Calculations on a single Ru adatom at an A step (with a square microfacet) of Co(0001) with RPBE yield a distance to the nearest Co atom at the step's foot of 2.44 angstrom, a Bader charge at the foot of the step of -0.19 e and a Hirshfeld spin moment, absolute value, at the step's foot of 1.76 μB.